crystal  symmetry  case  method  result
Cr2FeTlO8  C2/m, monoclinic  -  r2SCAN meta-GGA  ρ_calc 4.40 g cm⁻³; E_hull (compound itself excluded from the hull) -25 meV atom⁻¹; atomisation energy per atom 4.74 eV atom⁻¹
Fe4U3Ge4  Immm, orthorhombic  -  DFT (PBE)  ρ_calc 11.16 g cm⁻³; E_hull (compound itself excluded from the hull) 87 meV atom⁻¹; atomisation energy per atom 5.11 eV atom⁻¹; density of states at the Fermi level 1.50 per eV per atom
Co6ScCe2  P-3m1, trigonal  spin-paired calculation  DFT (PBE)  ρ_calc 8.75 g cm⁻³; atomisation energy per atom 5.03 eV atom⁻¹; density of states at the Fermi level 1.57 per eV per atom
Cs2ZnBr4 (cesium tetrabromozincate)  Pnma, orthorhombic  -  r2SCAN+rVV10  ρ_calc 4.20 g cm⁻³; E_hull (compound itself excluded from the hull) -18 meV atom⁻¹; atomisation energy per atom 2.99 eV atom⁻¹
AcMn2As2  I4/mmm  -  r2SCAN meta-GGA  ρ_calc 7.47 g cm⁻³; E_hull (compound itself excluded from the hull) -6 meV atom⁻¹; atomisation energy per atom 4.08 eV atom⁻¹; density of states at the Fermi level 0.41 per eV per atom
MgDyLaBaS5  Cmc2_1, orthorhombic  -  DFT (PBE)  ρ_calc 4.68 g cm⁻³; E_hull (compound itself excluded from the hull) 27 meV atom⁻¹
Ba2La2Co4O11  Cmmm  -  r2SCAN meta-GGA  ρ_calc 6.62 g cm⁻³; E_hull (compound itself excluded from the hull) 33 meV atom⁻¹; atomisation energy per atom 5.56 eV atom⁻¹
BeFeRbAs2  Cccm, orthorhombic  -  r2SCAN+rVV10  ρ_calc 4.63 g cm⁻³; E_hull (compound itself excluded from the hull) -35 meV atom⁻¹; atomisation energy per atom 3.58 eV atom⁻¹